Computed values

PBE0-D3(BJ) run on the gas-phase reaction WF6(OH2) → WF6 + H2O (remark: a ligand is only loosely held) finished: W-O bond distance to the departing ligand in the reactant complex = 3.727 angstrom, cumulative Wiberg-Mayer bond order of the leaving ligand to the remaining fragment = 0.00, QTAIM charge of the leaving ligand in the reactant = 0.01 e, vertical bond dissociation energy, electronic energy only = 8 kJ mol⁻¹
CCSD(T)//ωB97X-D3(BJ) run on the gas-phase dissociative electron attachment e⁻ + Si(vinyl)Cl3 → SiCl3⁻ + C2H3 (remark: not checked against measurements) finished: thermodynamic threshold (T = 0 K) = 1.41 eV
r²SCAN ΔSCF run on sinoite (Si₂N₂O), Si monovacancy, charge -4, atom: N with 2 Si at 1.59 Å, 1.6 Å from the defect (remark: such values missed their lab check) finished: N 1s core-level shift (CLS) referenced to the ideal bulk crystal = -5.61 eV, initial-state term of ΔE_B(N 1s) (defective minus perfect crystal) = -5.46 eV, screening contribution to the N 1s binding-energy shift with respect to the pristine crystal = -0.15 eV
PBEsol run on silicon (001) (clean, 2x1 reconstruction), band of the rock of SiH2 bonded to C and Ge (mixed with the rock of CH3 bonded to Si; one mode per cell) at the reacting site after the step SiH3CH3(g) → SiH2CH3* + H* (at the two atoms of one dimer (bare Si and bare Ge)), computational cell 2.4 nm² in area (remark: the product may have lower forms) finished: band position (harmonic approximation) = 418 cm⁻¹